Within r2SCAN, SrB$_2$S$_4$ [No. 9] is found to have a B–S nearest-neighbor distance of 1.78 Å and a Sr–S nearest-neighbor distance of 3.09 Å.